Simulation summary

When triclinic C₁₈H₁₅AgN₄O₄ [No. 2] is calculated with DFT-HSE06, the calculated minimum direct band gap is 4.33 eV and the calculated electronic band gap E_g with SOC included is 4.24 eV.
When monoclinic Ba1 O9 Sn3 Sr2 [No. 5] is calculated with DFT-HSE06, the calculated minimum direct band gap is 3.23 eV, the calculated electronic band gap E_g with SOC included is 3.18 eV and the calculated direct gap E_g,dir with spin-orbit coupling included is 3.23 eV.
We ran DFT-HSE06 on trigonal Br6 Ca1 Hg1 U1 [No. 163] and found that its calculated minimum direct band gap is 1.85 eV.
When orthorhombic Ca2 F3 H4 Rb3 [No. 71] is calculated with DFT-HSE06, the calculated minimum direct band gap is 4.98 eV and the calculated electronic band gap E_g with SOC included is 4.93 eV.
When rhombohedral CrC₃N₃H₆S₆ [No. 148] is calculated with DFT-HSE06, the calculated minimum direct band gap is 3.54 eV.
We ran DFT-HSE06 on triclinic C₄H₆CdO₆ [No. 2] and found that its calculated minimum direct band gap is 4.31 eV and its calculated electronic band gap E_g with SOC included is 4.31 eV.
When monoclinic Br6 Pb1 Rb2 Tl2 [No. 12] is calculated with r2SCAN+rVV10, the calculated minimum direct band gap is 3.36 eV and the calculated electronic band gap E_g with SOC included is 2.69 eV.
When K3Na2TiF9 [P-3m1] is calculated with DFT-HSE06, the calculated minimum direct band gap is 4.63 eV and the calculated electronic band gap E_g with SOC included is 4.61 eV.